crystal; space group; case; theory; remark; result
aqueous conversion of [Hf(C2H2O3)(OH)2(H2O)3] (pentagonal bipyramidal, singlet, ligand bound by 1 alcohol O and 1 carboxyl O) to [Hf(C2H3O3)(OH)3(H2O)] (octahedral, singlet, ligand bound by 1 alcohol OH and 1 carboxyl O, protonated at coordinated alcohol O); -; "balanced by liquid water; ligand, in any protonation state: glycolate"; PBE0-D3(BJ)/SMD//B3LYP-D4 with no outer waters; not checked against measurements; ΔG° at 25 °C -17.6 kJ mol⁻¹
α-quartz SiO2; -; Ge-for-Si substitution next to an O-site vacancy, charge +1, spin 1/2, about C1 symmetry, nucleus: O with 1 Si at 1.61 Å and 1 Ge at 1.75 Å, 1.75 Å from the atom with the most spin, the highest in isotropic coupling's size of 3 such; PBEsol on HSE06 geometries; this charge is never the stable one; "isotropic hyperfine interaction with the oxygen-17 nucleus -92.8 MHz; uniaxial hyperfine constant b of the oxygen-17 nucleus (A∥ = a + 2b) -14.5 MHz; ¹⁷O CQ -6.26 MHz; N↑ − N↓ in the atom's Voronoi cell 0.094 electrons"
SiC; #186; mode I cleavage on (10-11), 4H structure, cleavage across a 0.48 Å interplanar gap, exposing silicon on one face and carbon on the other; r²SCAN+rVV10 on r²SCAN geometries; "not checked against measurements; may depend on the slab's thickness"; "work of cleavage into two relaxed (1×1) surfaces 7.13 J m-2; rigid decohesion energy (sum over both surfaces, no relaxation) 8.71 J m-2"
neutral Pt atom interacting with a neutral Bi atom in vacuum; -; lowest-energy state found, classical scattering from the repulsive branch, Bi incident on Pt at rest, as a function of laboratory energy; scalar-relativistic r²SCAN; not checked against measurements; "nuclear stopping cross section per target atom at a projectile energy of 207 eV 635 eV Å²; nuclear stopping cross section per target atom at a projectile energy of 621 eV 1280 eV Å²; nuclear stopping cross section per target atom at a projectile energy of 2071 eV 2530 eV Å²; nuclear stopping cross section per target atom at a projectile energy of 6214 eV 4370 eV Å²"
GaCl3 adsorbate on a clean NiSi(010) substrate, space group Pnma (No. 62, standard setting), b shortest; -; coverage 0.89 × 10¹⁴ cm⁻², molecular state; r²SCAN+rVV10; "partly dissociated, with a bond stretched by over 18%; the thin slab distorts; the surface is metastable, as it has a lower form; at best metastable, as a reacted form is lower in r2SCAN+rVV10"; "shortest bond length between an Ga atom of the adsorbate and an Si atom of the surface 2.40 Å; shortest bond length between an Cl atom of the adsorbate and an Ni atom of the surface 2.33 Å; shortest bond length between an Cl atom of the adsorbate and an Si atom of the surface 2.21 Å; largest change in Ga-Cl bond length on adsorption 0.393 Å"
Si; #227; constant hydrostatic P = −2 GPa, tension ∥ [100], other σij relaxed, σ and ε referenced to the state under P alone; HSE06 on r²SCAN geometries; "not checked against measurements; a rough estimate, from a coarse k-mesh"; tensile σ_ideal (estimated at r2SCAN ε_peak) 30.2 GPa
non-crystalline In–Ga–Zn oxide with [In]:[Ga]:[Zn] = 10:1:1; -; In atom (bonded to 5 O at 2.00 to 2.27 Å), defect-free, melt-quenched sample 2; r2SCAN; "such values missed their lab check, which had only other elements; a learned potential made the glass; the sign means little, as η is near 1"; "¹¹⁵In quadrupolar coupling constant C_Q -161 MHz; quadrupolar asymmetry parameter ηQ 0.94"
Si0.5Ge0.5(100)-(2×1), with one H on each dimer atom; -; "etch step (*Ge)(*Si)Si(OH)2 + H2O(g) → (*Ge)Si(OH)3 + *SiH (H2O breaking the Si-Si back bond; once the site has reacted with 1 H2O), at the Si that starts bonded to O at 1.64, O at 1.65, Si at 2.36 and Ge at 2.41 Å, whose 2.36 Å bond breaks, 1.22 nm² cell"; transition-state theory on RPBE//r²SCAN+rVV10; "r2SCAN+rVV10 missed its lab check on barriers; one random arrangement of the alloy"; "log10 of the elementary-step rate per free surface site in s⁻¹ from the gas at p = 1 Torr and T = 25 °C -20.4; log10 of the elementary-step rate per free surface site in s⁻¹ from the gas at p = 1 Torr and T = 250 °C -10.9; log10 of the elementary-step rate per free surface site in s⁻¹ from the gas at p = 1 Torr and T = 600 °C -5.8; log10 of the rate constant in s⁻¹ for passage from the adsorbed state through the TS at 25 °C -12.4"
single S atom adsorbed on an a-Al2O3 slab bearing 7.2 OH per square nanometre; -; surface coverage 0.90 /nm²; r²SCAN+rVV10; "one small patch, and a learned potential made the glass; the surface is metastable, as it has a lower form; at best metastable, as a reacted form is lower in r2SCAN+rVV10"; "shortest bond length between an S atom of the adsorbate and an O atom of the surface 1.80 Å; minimum H-bond length, surface O-H···S (H···acceptor distance) 2.10 Å"
Cu; #225; substitutional W-P pair (both on Cu sites), separated by 3.62 Å, their lattice sites by 3.57 Å, 4 host atoms adjacent to both, 108-site supercell; RPBE on rescaled r²SCAN geometries; the same calculation in r2SCAN missed its lab check on indium's pairs in Cu and Ag; binding energy (positive for attraction) -0.089 eV
gaseous MoOBr3; -; name: tribromooxomolybdenum; CCSD(T)//ωB97X-D3(BJ); not checked against measurements; "vertical ionization energy 8.47 eV; adiabatic ionization energy 8.31 eV; EA (vertical) 2.67 eV; electron affinity E(optimized neutral) − E(optimized anion) 3.19 eV; anion vertical detachment energy 3.45 eV"
H2O2 adsorption complex on clean Mo(110); -; coverage 0.89 per nm², reacted: split into 2 × OH (on Mo), 1 O-O bond opened; r²SCAN+rVV10; -; "adsorbate Bader charge (all original atoms) -1.34 e; work function change upon adsorption -0.78 eV"
reactant complex (RC) for CH3CH2SH + Si(O)(OSiH3)3 → CH3CHSH + Si(OH)(OSiH3)3 in the gas phase; -; "doublet; second reactant: a molecular model of a non-bridging oxygen, which is an Si-O radical; surface modeled: silica"; PBE0-D3(BJ)//ωB97X-D3(BJ); not checked against measurements; H(298 K) − ΣH(free reactants, 298 K) -76.6 kJ mol⁻¹
Mo(NH3)Cl* → Mo(HCl)(NH2)* on the Mo/N-terminated β-Mo2N(001) surface; -; -; optB88-vdW//rev-vdW-DF2; "the same calculation in rev-vdW-DF2 missed its lab check; only an estimate, as no saddle converged"; reaction barrier measured from the adsorbed reactant 2.06 eV
non-crystalline In–Ga–Zn oxide with [In]:[Ga]:[Zn] = 2:1:2; -; "Zn atom (bonded to 6 O; 3.99 Å from the defect) at interstitial H (charge -1; as H on metal; nearest metals In at 1.8 Å, Zn at 1.8 Å, In at 3.0 Å, Zn at 3.1 Å and Zn at 3.2 Å)"; r2SCAN; "not checked against measurements; a learned potential made the glass; usually not the lowest form at this charge; without the cell's charged background, about 0.2 eV higher per unit of positive charge; with the core hole its sign may differ"; "initial-state Zn 1s core-level shift (CLS) from the mean Zn binding energy in the defect-free film -0.25 eV; initial-state Zn 1s core-level binding energy shift relative to the same atom in the defect-free structure 0.04 eV"
SrTiO3 in non-crystalline form; -; reaction Ti-O + H2O → Ti-OH + H-O of one molecule with one Ti-O bond, one representative 1.83 Å bond forming angles of 90°, 94° and 129° at O, with 5 O ligands on the attacked Ti and 2 Ti and 2 Sr on the leaving O; r²SCAN on r²SCAN+rVV10 geometries; "barely checked against measurements; a learned potential made the glass; other bonds change too; probably about 0.2 eV too low, to judge by coupled cluster on molecules; the search is unsure in glasses with a metal; the attacked bond doesn't fully break"; E(TS) − E(free molecule) − E(empty glass) 0.99 eV
missing O atom with 2 F atoms added, near the boundary of amorphous SiO2 on amorphous InGaZnO4; -; at a depth of 5.6 Å in amorphous SiO2 from interface 1; TASK; "one site in one model; shallow levels aren't counted"; "stable charge state at the VBM of amorphous InGaZnO4 1 e; q(EF = E_CBM), a-InGaZnO4 0.00 e"
non-crystalline In–Ga–Zn oxide with [In]:[Ga]:[Zn] = 1:1:4; -; "In atom (with a share of the trapped electrons; neighbours O at 2.10, 2.11, 2.13 and 2.25 Å; nearest metal Zn at 2.63 Å; 2.04 Å from the defect) at an O vacancy holding one H (charge -1; as H on metal; the missing O was bonded to 1 In and 3 Zn; nearest metals Zn at 1.6 Å, Zn at 1.8 Å, In at 2.0 Å, Zn at 2.1 Å and Zn at 3.5 Å)"; r2SCAN; "not checked against measurements; a learned potential made the glass; it may ionize in a larger cell; metals trap two of the electrons, and in HSE06 such forms are almost never as stable as charge +1; without the cell's charged background, about 0.2 eV higher per unit of positive charge; with the core hole its sign may differ"; "initial-state In 1s core-level shift (CLS) from the mean In binding energy in the defect-free film -0.19 eV; initial-state In 1s core-level binding energy shift relative to the same atom in the defect-free structure 0.23 eV"
non-crystalline In–Ga–Zn oxide with [In]:[Ga]:[Zn] = 3:1:2; -; In atom (bonded to 6 O at 2.05 to 2.41 Å), defect-free, melt-quenched sample 4; r2SCAN; "such values missed their lab check, which had only other elements; a learned potential made the glass; the sign means little, as η is near 1"; "¹¹⁵In quadrupolar coupling constant C_Q -306 MHz; quadrupolar asymmetry parameter ηQ 0.99"
the transition state in the aqueous cleavage of the Sn-O bond of Sn(OH)3-OGa(OH)2(H2O) (a cluster model of an oxide of In, Ga, Zn or Sn, such as IGZO or ITO) by acid hydrolysis with H3O⁺; -; "3 further explicit waters, etchant at 1 mol/L, hydrolysis; at this point: Sn-O breaks and H transfer"; ωB97M-V/SMD//B3LYP-D4; -; "Wiberg bond order (WBO) of the tin–oxygen bond to the leaving group 0.04; IAO charge on the central Sn atom 1.99 e; IAO partial charge of the leaving oxygen atom -0.86 e"
the first intermediate in the aqueous cleavage of the Si-O bond of Si(NHSiH3)(OSiH3)(OH)-OSiH3 (a cluster model of silicon oxynitride) by HF; -; "3 further explicit waters, etchant at 1 mol/L, associative path; at this point: adduct"; ωB97M-V/SMD//B3LYP-D4; -; "Wiberg bond order (WBO) of the silicon–oxygen bond to the leaving group 0.48; IAO charge on the central Si atom 1.86 e; IAO partial charge of the leaving oxygen atom -0.98 e; Si–F Wiberg index for the newly created bond 0.48"
cubic Sc2O3; #206; Al-for-Sc substitution, lowest-energy configuration for each charge state; r2SCAN; "its two charges lie on unlike sites or axes; one charge would lose its carrier to a band; not checked against measurements"; "(0/1+) CTL above the VBM -0.13 eV; dε(+1/0)/dP, referenced to the VBM -13 meV/GPa; pressure dependence of the (+1/0) level depth below EC, d(EC − ET)/dP 21 meV/GPa"
RuAl (CsCl-type) Σ7(321)[-111] STGB with Cl substituted for Ru; -; 3.0 at/nm² of solute; r²SCAN + Landauer transport; "this method missed its lab check on pure metals' clean boundaries; the solute changed the boundary's structure; may not be converged"; "additional specific resistance due to the solute 0.94 fΩ m²; specific resistance 2.06 fΩ m²; mean electron reflection probability 73.8 %; Landauer conductance per unit area 0.3589 ×10¹⁵ S/m²"
bare TiN(100) slab; -; "reaction SiMe3(OMe) → C4H11OSi* + H* (by C-H scission, with the H going to the surface's N; SiMe3(OMe) = methoxytrimethylsilane), lateral cell area: 1.16 nm²"; optB88-vdW//r²SCAN+rVV10; not checked against measurements; ΔE_rxn (separated reactants → adsorbed products) -0.15 eV